{"compound": "NV⁻ in diamond at (+1.5, −0.5, 0)% strain, 1.45% ¹³C", "method": "r²SCAN with core polarisation", "a_iso(¹³C) at C1 [MHz]": 139}